DFT results

Task: estimate the HISS result for TaNi5 (No. 65).
Answer: lowest optical phonon at the zone centre (negative if imaginary) 141.5 cm⁻¹

Q: What does r²SCAN give for ZrNbCu2Si4 (No. 99)?
A: The density of states within about 0.2 eV of the Fermi level is 0.186 states/eV per atom.

Task: estimate the r²SCAN result for K2PtS2 (No. 36).
Answer: lowest optical phonon at the zone centre (negative if imaginary) 21.50 cm⁻¹, mean electronic relative permittivity 4.848 and long-wavelength refractive index (mean over directions) 2.202

Task: estimate the r²SCAN+D3(BJ)-ATM result for KHg2InSe4 (I222).
Answer: volume 30.5 Å³/atom

Q: What does DFT-LDA give for antiperovskite Mn3ZnN?
A: The energy of formation is -0.35 eV/atom.

Q: What does GGA-PBEsol give for InGa5ScN7 (No. 160)?
A: The elastic Debye temperature is 497.9 K.

Q: What does GGA-PBEsol give for NbZr3Ti2N6 (P-3m1) (remark: without LO-TO splitting)?
A: The top optical phonon is 559 cm-1.

Q: What does GGA-PBEsol give for CaPtCu4 (No. 187)?
A: The phonon-limited resistivity at 300 K is 8.0 μΩ cm.

Q: What does r²SCAN give for ZnAsSe (No. 164)?
A: The density is 4.631 g/cm³, the mean distance to the nearest neighbour is 2.432 Å, the lattice constant a is 3.954 Å, the lattice constant c is 11.61 Å and the mean distance from the Zn site to its 4 nearest neighbours is 2.422 Å.

Task: estimate the DFT-LDA result for Sc2InN3 (No. 139) (biaxial ε∥ = +2.25%, (001) plane).
Answer: volume 11.7 Å³/atom

Task: estimate the HSE result for InGaP2 (No. 65).
Answer: calculated smallest direct gap 1.821 eV
As measured, Ga0.5In0.5P (alloy, F-43m) has a band gap of 1.85 eV (direct).

Q: What does HSEsol+SOC give for AlGeSi6 (No. 146)?
A: The density of states within about 0.2 eV of the Fermi level is 0.178 states/eV per atom.

Q: What does GGA-PBEsol give for Fe2PbO4 (Fd-3m) (remark: not the ground state)?
A: The lowest optical phonon at the zone centre (negative if imaginary) is 93.65 cm⁻¹.

Q: What does WC give for HgZn7S6Te2 (P3m1) (remark: doubtful: the gap is so narrow that the bands may be inverted)?
A: The hole mass (harmonic mean over directions) is 0.245 m_e.

Q: What does SevenNet-l3i5 (machine-learned potential) give for Sc2AsO2 (No. 139)?
A: The lowest optical phonon at the zone centre (negative if imaginary) is -64.37 cm⁻¹.

Q: What does HSE12s give for Ag2Cu (No. 139)?
A: The lowest optical phonon at the zone centre (negative if imaginary) is 86.89 cm⁻¹.

Q: What does r²SCAN-L give for Ba3Ca3SeS5 (No. 8)?
A: The energy of formation is -2.30 eV/atom.

Q: What does DFT-LDA give for HfRuI2Br4 (No. 12)?
A: The energy of formation is -1.16 eV/atom.

Task: estimate the GGA-PBEsol result for BaCuZnIn (R3m).
Answer: lowest optical phonon at the zone centre (negative if imaginary) 52.20 cm⁻¹

Q: What does SevenNet-0 (machine-learned potential) give for Sc2InAlN4 (No. 65) (biaxial ε∥ = -1%, (100) plane)?
A: The volume is 11.0 Å³/atom.

Q: What does r²SCAN give for Ir2Pt (Immm) (on the lattice of Ir2Ni) (remark: without LO-TO splitting)?
A: The top optical phonon is 222 cm-1.

Q: What does HSE give for Ti2HgI3Br (No. 8)?
A: The calculated band gap is 0.37 eV.

Task: estimate the HSE result for RuNiCuAl3 (No. 38).
Answer: energy of formation -0.44 eV/atom

Q: What does GGA-PBEsol give for MgScPtRh (No. 216) (remark: doubtful)?
A: The density of states within about 0.2 eV of the Fermi level is 0.435 states/eV per atom.